| crystal | symmetry | system | theory | direction-averaged ρλ [10⁻¹⁶ Ω m²] | in-plane ρλ product [10⁻¹⁶ Ω m²] | bulk resistivity × MFP, c direction [10⁻¹⁶ Ω m²] |
|---|---|---|---|---|---|---|
| CoPd | No. 164 | superlattice with a 3 + 3 repeat | PBE | 7.232 | 5.808 | 14.19 |